First-principles data

- monoclinic HfO2: PBEsol mean distance from the Hf site to its 7 nearest neighbours 2.131 Å